Calculated properties

| compound | space group | theory | calculated smallest direct gap [eV] |
|---|---|---|---|
| BeZn2S3 | Imm2, no. 44 | M06-2X | 6.691 |
| ZnSnF6 | R-3 | QSGW | 10.14 |